Ba6PdTe3 (P-3m1) by r2SCAN+rVV10 → shear modulus G 8 GPa, Young's modulus 21 GPa
Tl4CdTe3 (I4/mcm) by r2SCANh → magnetic moment per atom 0.00 Bohr magnetons per atom
HfIr<sub>6</sub>InB (F-43m, no. 216) by r²SCAN → enthalpy of formation -0.53 eV per atom
HgTiS<sub>2</sub> (P6<sub>3</sub>/mmc, no. 194) by r²SCAN → enthalpy of formation -1.11 eV per atom
Ag<sub>2</sub>CuO<sub>4</sub> (Pc, no. 7) by r2SCAN+U → magnetic moment per atom 0.00 Bohr magnetons per atom
(NO)F·3HF (111) (Cc, no. 9) by r2SCAN+rVV10 (remark: may be polar) → γ<sub>surf</sub> 0.30 J/m^2
ScRu<sub>4</sub>Ga<sub>4</sub> (I4/mmm, no. 139) by r²SCAN → enthalpy of formation -0.28 eV per atom
Mn<sub>8</sub>InSn<sub>3</sub>S<sub>16</sub> (Pmmm, no. 47) by r²SCAN → bulk modulus B 62 GPa
Mg<sub>2</sub>Si<sub>5</sub>As<sub>8</sub> (P-4, no. 81) by r²SCAN → shear modulus G 27 GPa, Young's modulus 70 GPa
Ag<sub>4</sub>Sn (R-3m, no. 166) by r2SCAN+rVV10 → ħω_p,a 8.39 eV, plasma energy along the b direction 8.39 eV, intraband plasma frequency for c-axis polarisation 7.56 eV, largest principal plasma frequency 8.39 eV
CoTiO3 (R3c) by r²SCAN → theoretical density 5.05 g/cm³, energy relative to competing phases 25 meV per atom, E<sub>coh</sub> per atom 6.04 eV per atom; vs observed: CoTiO3 (R-3): density 5 g/cm³
BeAl<sub>9</sub>BO<sub>16</sub> (R3m, no. 160) by r²SCAN → shear modulus G 125 GPa, Young's modulus 311 GPa
Pb<sub>3</sub>Ce<sub>4</sub>Zr<sub>3</sub>O<sub>20</sub> (010) (Pmm2, no. 25) by r²SCAN (remark: may be polar) → γ<sub>surf</sub> 1.05 J/m^2
Tl<sub>4</sub>Ni<sub>3</sub>PdO<sub>14</sub> (10-11) (R-3m, no. 166), spin polarisation off by r2SCAN+U (remark: may be polar) → γ<sub>surf</sub> 1.39 J/m^2
Ba3SrSi8 (P-3m1) by isotropic Eliashberg theory in PBEsol → superconducting T<sub>c</sub> within the isotropic approximation to Eliashberg theory 0.0 K
BaZn<sub>3</sub>S<sub>4</sub> (I-42m, no. 121) by r²SCAN → max. k_t² 1.0 %, maximum longitudinal piezoelectric coefficient d<sub>33</sub> 6.3 pC/N, highest longitudinal piezoelectric stress constant 0.32 C/m², max. clamped-film piezoelectric constant e31,f 0.33 C/m², largest g<sub>33</sub> over all crystal orientations 57.1 mV m/N, (e<sub>31</sub>,f²/ε)_max 0.9 GPa
MoRe<sub>3</sub>C<sub>2</sub> (P-6m2, no. 187) by r²SCAN → spin polarization of the current (negative for minority spin) 0.00 %, ω<sub>p</sub>,min over all directions 3.73 eV, largest principal plasma frequency 4.41 eV, resistivity–mean free path product 15.6 10⁻¹⁶ Ω m², resistivity times electron mean free path along the axis where the product is smallest 14.4 10⁻¹⁶ Ω m², highest ρλ among the transport axes 18.9 10⁻¹⁶ Ω m²
SrGa2P2 (P2/m) by r²SCAN → cell volume per atom 22.4 Å³/atom
hexagonal MoBO3 (P6_322) by r2SCAN+U → magnetic moment per atom 0.00 Bohr magnetons per atom
TlHg<sub>3</sub>Cd<sub>3</sub>SnAs<sub>3</sub>Se<sub>12</sub> (010) (P1, no. 1) by r2SCAN+rVV10 → γ<sub>surf</sub> 0.42 J/m^2
Cu<sub>2</sub>PdO<sub>3</sub> (C2/c, no. 15) by r2SCAN+U → shear modulus G 38 GPa, Young's modulus 105 GPa
zirconium orthosilicate (ZrSiO<sub>4</sub>) (I4<sub>1</sub>/amd, no. 141) by r²SCAN → r2SCAN-BTE phonon thermal conductivity at 300 K, maximised over all directions 24.16 W/mK, r2SCAN-calculated κ<sub>ph</sub>/CLTE at T = 300 K 7.54 MW/m
Na<sub>2</sub>TiOS<sub>2</sub> (P2<sub>1</sub>/c, no. 14) by r2SCAN+rVV10 → cell volume per atom 20.1 Å³/atom
InNb<sub>6</sub>N<sub>3</sub> (P6<sub>3</sub>/mmc, no. 194), spin-orbit: if heavy by isotropic Eliashberg theory in r2SCAN → superconducting T<sub>c</sub> within the isotropic approximation to Eliashberg theory 9.8 K
Mg<sub>2</sub>Rh<sub>3</sub>Sb (R-3m, no. 166) by PBEsol → magnetic moment per atom 0.00 Bohr magnetons per atom
WFe<sub>2</sub>B<sub>3</sub> (Cmcm, no. 63) by r²SCAN → theoretical density 10.13 g/cm³, energy relative to competing phases 50 meV per atom, E<sub>coh</sub> per atom 6.24 eV per atom, electronic DOS g(E<sub>F</sub>) 0.41 per eV per atom
K<sub>2</sub>Na<sub>2</sub>Ta<sub>3</sub>WO<sub>12</sub> (R3m, no. 160) by anisotropic Eliashberg theory in r2SCAN → Tc within anisotropic Migdal-Eliashberg theory at the r2SCAN level 0.0 K
delafossite CuCoO2 (R-3m) by r²SCAN → enthalpy of formation -1.11 eV per atom
HfReB4 (Pbam) by r²SCAN → magnetic moment per atom 0.00 Bohr magnetons per atom
Ga<sub>2</sub>SnSe<sub>3</sub> (P-3m1, no. 164), spin polarisation off by r2SCAN+rVV10 → calculated lowest direct bandgap 0.44 eV
Li<sub>2</sub>SiP<sub>2</sub> (Fdd2, no. 43) by r²SCAN → cell volume per atom 17.4 Å³/atom
MgCd<sub>2</sub>ZnO<sub>4</sub> (Imma, no. 74) by HSE06 → calculated lowest direct bandgap 1.92 eV